Crystal  Symmetry  Functional  Result
Tm-124 (Ba2Cu4O8Tm)  -  r2SCAN  modulus of elasticity in shear 51.0 GPa; Young's modulus 134 GPa; Poisson ratio (ν) 0.31; crystal density 6.88 g/cm³; hydrostatic bulk modulus 111 GPa; universal anisotropy index (5G_V/GR + KV/KR − 6) 2.0
spinel Co3O4  -  HSE06  computed minimum direct energy gap 3.47 eV
rhombohedral Sc4Pd2Ga intermetallic  R-3m  r2SCAN  imaginary part of the interband dielectric function at 0.5 eV 74; imaginary part of the interband dielectric function at 0.75 eV 46; imaginary part of the interband dielectric function at 1 eV 28; imaginary part of the interband dielectric function at 1.25 eV 26; imaginary part of the interband dielectric function at 1.5 eV 18; imaginary part of the interband dielectric function at 2 eV 12
Ag2AuSiTe4  I-42m  r2SCAN+rVV10  number of 4d electrons per silver atom in filled states 9.8; band center ε_4d − EF of occupied Ag states -4.22 eV; number of 5d electrons per gold atom in filled states 9.7; band center ε_5d − EF of occupied Au states -3.91 eV; number of 3p electrons per silicon atom in filled states 2.5; number of 5s electrons per tellurium atom in filled states 1.8